Computed values

| Compound | Space group | Method | Remark | Energy of mixing from RbGaCl3 and RbGaBr3 in the C2/m structure [meV/atom] |
|---|---|---|---|---|
| BrCl₂GaRb | P1 | LDA | doubtful: it includes the strain energy of another functional's geometry | 0.808 |